DFT results

hafnium(IV) oxide (Pca2$_1$), Ta$_\text{Hf}$–La$_\text{Hf}$, charge -1, spin 1/2, about C1 symmetry, nucleus: Hf with 7 O at 2.04 to 2.24 Å, 3.51 Å from the atom with the most spin by PBEsol on HSE06 geometries (remark: hardly checked against measurements for such a metal; the electron may be partly the host's own; the isotropic part lacks core polarization) => ¹⁷⁷Hf isotropic hyperfine parameter a$_{iso}$ 21.2 MHz, ¹⁷⁷Hf dipolar HFC A$_{dip}$ (A∥ = A$_{iso}$ + 2A_dip) 0.74 MHz